| compound | method | result |
|---|---|---|
| formation of H3Ge–AlH–OH from AlH and H3Ge–OH by insertion | MP2 (Psi4, basis: jun-cc-pV(Q+d)Z) | complex binding energy 57.31 kJ mol⁻¹; energy barrier of the insertion reaction -29.17 kJ mol⁻¹; reaction energy ΔE -275.63 kJ mol⁻¹ |
| formation of FH2Si–Al(OH)–F by insertion of Al(OH) into FH2Si–F | CCSD(T) at the basis limit | complex binding energy 10.28 kJ mol⁻¹; energy barrier of the insertion reaction 74.93 kJ mol⁻¹; reaction energy ΔE -87.96 kJ mol⁻¹ |
| formation of H3Si–AlF–Cl by insertion of AlF into H3Si–Cl | OrbMol (a learned potential, on PBE0 structures) | complex binding energy 13.61 kJ mol⁻¹; reaction energy ΔE -113.01 kJ mol⁻¹ |
| formation of H3Sn–GaH–NH2 from GaH and H3Sn–NH2 by insertion | CCSD(T) at the basis limit | complex binding energy 52.83 kJ mol⁻¹; energy barrier of the insertion reaction -1.07 kJ mol⁻¹; reaction energy ΔE -170.67 kJ mol⁻¹ |
| formation of H3Ge–AlCl–Cl by insertion of AlCl into H3Ge–Cl | CCSD(T) at the basis limit | complex binding energy 16.14 kJ mol⁻¹; energy barrier of the insertion reaction 56.96 kJ mol⁻¹; reaction energy ΔE -183.48 kJ mol⁻¹ |
| formation of H3Ge–Al(OH)–OH from Al(OH) and H3Ge–OH by insertion | CCSD(T) (PySCF, jul-cc-pV(D+d)Z) | complex binding energy 46.18 kJ mol⁻¹; energy barrier of the insertion reaction 11.77 kJ mol⁻¹; reaction energy ΔE -189.06 kJ mol⁻¹ |
| the insertion of In(CH3) into H3Si-Cl | MP2 (PySCF) | complex binding energy 14.22 kJ mol⁻¹; energy barrier of the insertion reaction 62.80 kJ mol⁻¹; reaction energy ΔE -56.72 kJ mol⁻¹ |
| the insertion of CFI into H3Si-OH | r²SCAN (Psi4) | complex binding energy 10.05 kJ mol⁻¹; energy barrier of the insertion reaction 1.60 kJ mol⁻¹ |
| formation of H3Si–SiHF–Cl by insertion of SiHF into H3Si–Cl | ωB97M-V (PySCF, basis: jun-cc-pV(Q+d)Z) | complex binding energy 22.24 kJ mol⁻¹; energy barrier of the insertion reaction 14.09 kJ mol⁻¹; reaction energy ΔE -186.40 kJ mol⁻¹ |
| the insertion of Al(CH3) into ClH2Si-Cl | OrbMol (a learned potential, on PBE0 structures) | complex binding energy 10.64 kJ mol⁻¹; energy barrier of the insertion reaction 37.88 kJ mol⁻¹; reaction energy ΔE -171.91 kJ mol⁻¹ |
| formation of H3Si–SiCl(NH2)–PH2 from SiCl(NH2) and H3Si–PH2 by insertion | OrbMol (a learned potential, on PBE0 structures) | complex binding energy 7.88 kJ mol⁻¹; energy barrier of the insertion reaction 107.17 kJ mol⁻¹; reaction energy ΔE -114.04 kJ mol⁻¹ |
| formation of H3Si–SnHF–PH2 from SnHF and H3Si–PH2 by insertion | r²SCAN (PySCF) | complex binding energy 65.46 kJ mol⁻¹; energy barrier of the insertion reaction 72.83 kJ mol⁻¹; reaction energy ΔE -72.45 kJ mol⁻¹ |
| formation of H3CH2Si–N(NH2)–AsH2 from N(NH2) and H3CH2Si–AsH2 by insertion | MP2 (PySCF) | complex binding energy 19.12 kJ mol⁻¹; energy barrier of the insertion reaction -3.78 kJ mol⁻¹; reaction energy ΔE -221.98 kJ mol⁻¹ |
| formation of H3Si–Al(OH)–F by insertion of Al(OH) into H3Si–F | OrbMol (a learned potential, on PBE0 structures) | complex binding energy 12.79 kJ mol⁻¹; energy barrier of the insertion reaction 69.80 kJ mol⁻¹; reaction energy ΔE -120.25 kJ mol⁻¹ |
| formation of H3Ge–GeH2–OCH3 from GeH2 and H3Ge–OCH3 by insertion | OrbMol (a learned potential, on PBE0 structures) | complex binding energy 75.13 kJ mol⁻¹; energy barrier of the insertion reaction -28.56 kJ mol⁻¹; reaction energy ΔE -174.94 kJ mol⁻¹ |
| formation of H3Sn–Si(OH)(NH2)–PH2 from Si(OH)(NH2) and H3Sn–PH2 by insertion | MP2 (PySCF) | complex binding energy 10.82 kJ mol⁻¹; energy barrier of the insertion reaction 57.85 kJ mol⁻¹; reaction energy ΔE -130.62 kJ mol⁻¹ |
| formation of ClH2Si–Al(CH3)–I by insertion of Al(CH3) into ClH2Si–I | MP2 (PySCF) | complex binding energy 15.63 kJ mol⁻¹; energy barrier of the insertion reaction 6.20 kJ mol⁻¹; reaction energy ΔE -191.51 kJ mol⁻¹ |
| formation of H3Ge–SiBrI–NH2 from SiBrI and H3Ge–NH2 by insertion | MP2 (Psi4) | complex binding energy 111.78 kJ mol⁻¹; energy barrier of the insertion reaction -27.23 kJ mol⁻¹; reaction energy ΔE -232.75 kJ mol⁻¹ |
| formation of H3Si–InCl–OH from InCl and H3Si–OH by insertion | CCSD(T) (Psi4, jul-cc-pV(D+d)Z) | complex binding energy 38.51 kJ mol⁻¹; energy barrier of the insertion reaction 166.60 kJ mol⁻¹; reaction energy ΔE 85.66 kJ mol⁻¹ |
| the insertion of SiHCl into H3Ge-OH | r²SCAN (Psi4) | complex binding energy 80.78 kJ mol⁻¹; energy barrier of the insertion reaction -67.63 kJ mol⁻¹; reaction energy ΔE -295.87 kJ mol⁻¹ |
| formation of H3Si–SiF(NH2)–I by insertion of SiF(NH2) into H3Si–I | OrbMol (a learned potential, on PBE0 structures) | complex binding energy 10.03 kJ mol⁻¹; energy barrier of the insertion reaction 49.86 kJ mol⁻¹; reaction energy ΔE -116.95 kJ mol⁻¹ |
| the insertion of BF into H3Si-NH2 | OrbMol (a learned potential, on PBE0 structures) | complex binding energy 3.79 kJ mol⁻¹; energy barrier of the insertion reaction 15.64 kJ mol⁻¹; reaction energy ΔE -257.86 kJ mol⁻¹ |
| formation of H3Si–CF2–OH from CF2 and H3Si–OH by insertion | CCSD(T) at the basis limit | complex binding energy 6.04 kJ mol⁻¹; energy barrier of the insertion reaction 52.66 kJ mol⁻¹; reaction energy ΔE -122.87 kJ mol⁻¹ |
| formation of H3Si–SiH(OH)–SH from SiH(OH) and H3Si–SH by insertion | CCSD(T) at the basis limit | complex binding energy 26.01 kJ mol⁻¹; energy barrier of the insertion reaction 12.04 kJ mol⁻¹; reaction energy ΔE -187.83 kJ mol⁻¹ |
| formation of H3Sn–AlF–PH2 from AlF and H3Sn–PH2 by insertion | ωB97M-V (PySCF) | complex binding energy 13.06 kJ mol⁻¹; energy barrier of the insertion reaction 84.94 kJ mol⁻¹; reaction energy ΔE -87.14 kJ mol⁻¹ |
| formation of H3Ge–SiI2–NH2 from SiI2 and H3Ge–NH2 by insertion | CCSD(T) at the basis limit | complex binding energy 108.00 kJ mol⁻¹; energy barrier of the insertion reaction -23.36 kJ mol⁻¹; reaction energy ΔE -218.60 kJ mol⁻¹ |
| the insertion of SiF2 into Cl3Si-PH2 | OrbMol (a learned potential, on PBE0 structures) | complex binding energy 7.73 kJ mol⁻¹; energy barrier of the insertion reaction 123.89 kJ mol⁻¹; reaction energy ΔE -104.81 kJ mol⁻¹ |
| formation of Cl3Si–SiF2–Cl by insertion of SiF2 into Cl3Si–Cl | HSE06 (Psi4) | complex binding energy 1.15 kJ mol⁻¹; energy barrier of the insertion reaction 64.72 kJ mol⁻¹; reaction energy ΔE -137.10 kJ mol⁻¹ |
| formation of H3Ge–Ga(PH2)–Cl by insertion of Ga(PH2) into H3Ge–Cl | ωB97M-V (Psi4) | complex binding energy 21.61 kJ mol⁻¹; energy barrier of the insertion reaction 45.25 kJ mol⁻¹; reaction energy ΔE -131.06 kJ mol⁻¹ |
| the insertion of AlF into H3Ge-SH | OrbMol (a learned potential, on PBE0 structures) | complex binding energy 16.98 kJ mol⁻¹; energy barrier of the insertion reaction 87.32 kJ mol⁻¹; reaction energy ΔE -137.10 kJ mol⁻¹ |
| the insertion of SiF(OH) into H3Si-NH2 | OrbMol (a learned potential, on PBE0 structures) | complex binding energy 31.23 kJ mol⁻¹; energy barrier of the insertion reaction 38.76 kJ mol⁻¹; reaction energy ΔE -135.30 kJ mol⁻¹ |
| formation of H3Si–C(OH)2–PH2 from C(OH)2 and H3Si–PH2 by insertion | MP2 (PySCF) | complex binding energy 18.11 kJ mol⁻¹; energy barrier of the insertion reaction 53.17 kJ mol⁻¹; reaction energy ΔE -127.33 kJ mol⁻¹ |